DFT results

Formula	Space group	Functional	Equilibrium volume predicted by a machine-learned interatomic potential [A^3/atom]	E<sub>f</sub> (MLIP energies, MLIP-relaxed geometries) [eV per atom]	MLIP energy above competing phases (MLIP-relaxed structures) [meV atom⁻¹]
Cu<sub>9</sub>Sn<sub>14</sub>	P-3	the learned potential PET-MAD, at its own relaxed structure and not DFT's	26.29	0.127	127
GeZn<sub>2</sub>	F-43m	the learned potential PET-MAD, at its own relaxed structure and not DFT's	17.32	0.119	119